First-principles data

Task: estimate the HISS result for In incorporated on the Hf sublattice in baddeleyite-type hafnia (total spin moment of 1 μB in the 0 charge state and 0 μB in the -1 charge state) (remark: the same atoms are lower as another defect).
Answer: mass-weighted structural difference ΔQ = (Σ mi ΔR_i²)^½ between charge states 0 and -1 3.45 amu^½ Å and peak atomic displacement for the 0/-1 charge-state pair 0.18 angstrom